DFT results

film of Im-3m W(110) on P-43m Cu3NbSe4(100); r²SCAN+rVV10 (remark: this method failed a lab check: work of separation); work of separation 2.01 J/m²
HfGa3/AlGaN2(10-10) Schottky contact; r2SCAN; interface energy 0.95 J/m²
film of P6/mmm NbAu2(10-10) on Fm-3m HfC(100); r²SCAN+rVV10; work of separation 3.00 J/m²; shortest distance across 2.20 Å; contact potential -0.13 eV
a-Mg0.6Ba0.4O–Si interface; r²SCAN with hybrid band edges (remark: a learned potential made the glass; this method failed its lab check); electron barrier 1.052 eV; hole barrier 2.729 eV
GaAs/GaPSb (Sb fraction 0.25) heterojunction, pseudomorphic on GaAs(110); HSE06+SOC; electron barrier from the first layer into the second 0.290 eV; hole barrier from the first layer into the second -0.067 eV; theoretical first layer's gap 1.304 eV; theoretical second layer's gap 1.527 eV
film of Fm-3m LiI(100) on F-43m InAs(100); r²SCAN+rVV10; work of separation 0.53 J/m²; shortest distance across 2.72 Å; interface dipole -0.37 eV
film of F-43m CdSe(100) on P-4m2 CdZnTe2(001) [zincblende (100)], fit 4; r²SCAN+rVV10; work of separation 1.60 J/m²; shortest distance across 2.50 Å; interface dipole 0.18 eV
I-42d CdGeAs2(110) on I-42d AgGaSe2(110); r²SCAN+rVV10; work of separation 1.15 J/m²; shortest distance across 2.41 Å; interface dipole -0.24 eV
Pnma TaVO5(101) on R-3m MgB9N(10-11); r²SCAN+rVV10; work of separation 2.04 J/m²; shortest distance across 1.47 Å; interface dipole -0.27 eV
Fm-3m ZrO2(110), distorted by relaxation, on P63/mmc Ti(0001); r²SCAN+rVV10 (remark: it rests on a soft mode; an idealized interface; this method failed its lab check); inverse interface capacitance with relaxed ions -1.3 m²/F; added equivalent oxide thickness with relaxed ions -0.4 Å
P-3m1 HfS2(0001) covered by P-31m CdAs2O6(10-11); r²SCAN+rVV10 with HSE06 band edges; valence offset (film less substrate) -2.25 eV; conduction offset (film less substrate) 0.12 eV
I4/mmm WSi2(001)/P-421m BaS3(001) interface; r²SCAN+rVV10 with HSE06 band edges (remark: this method failed a lab check: a barrier's change between two metals on one substrate); electron barrier 0.88 eV; hole barrier 1.57 eV
Pt3Sn(111) deposited on Ni2B(101); r²SCAN+rVV10; work of separation 3.48 J/m²; work of adhesion (at most twice the metal's surface energy) 3.42 J/m²; contact angle 0 degrees; spacing 1.83 Å
Pm-3n V3Si(110) on Fm-3m K2S(111); r²SCAN+rVV10 (remark: this method failed a lab check: work of separation); work of separation 0.79 J/m²
film of Im-3m Na(100) on P4/nmm AcOCl(001); r²SCAN+rVV10 (remark: this method failed a lab check: work of separation); work of separation 0.25 J/m²
P3121 Te(10-10) covered by Pnnm Bi2O2S(021); r²SCAN+rVV10 with HSE06 band edges; valence offset (film less substrate) -0.89 eV
film of P-3m1 Ge2Sb2Te5(0001) on Fddd Sc2S3(001); r²SCAN+rVV10; work of separation 0.37 J/m²; shortest distance across 3.20 Å; interface dipole -0.27 eV
Co(0001) deposited on Ni2Si(101); r²SCAN+rVV10 (remark: this method failed its lab check); work of separation 4.00 J/m²; work of adhesion (at most twice the metal's surface energy) 4.00 J/m²; contact angle 55 degrees
film of Fm-3m ZrC(100) on Fm-3m YP(100); r²SCAN+rVV10; work of separation 1.05 J/m²; shortest distance across 1.84 Å; contact potential 0.17 eV
Fm-3m NiSi2(111) on P-3m1 Mg3Sb2(0001); r²SCAN+rVV10; shortest distance across 2.72 Å; interface dipole 1.75 eV
PdCu on GaN(000-1); r2SCAN; interface energy 1.39 J/m²
film of P63/mmc V2AlC(0001) on Ia-3 Dy2O3(110); r²SCAN+rVV10 (remark: this method failed a lab check: work of separation); work of separation 1.58 J/m²
P21/m Ta2Se3(10-1)/Pm-3m CsHgF3(100) interface; r²SCAN+rVV10 with HSE06 band edges (remark: this method failed a lab check: a barrier's change between two metals on one substrate); electron barrier 0.15 eV; hole barrier 2.18 eV
P6/mmm SrPd5(10-10)/Pmn21 AgCd2GaS4(010) interface; r²SCAN+rVV10 with HSE06 band edges (remark: this method failed a lab check: a barrier's change between two metals on one substrate); electron barrier 0.88 eV; hole barrier 1.34 eV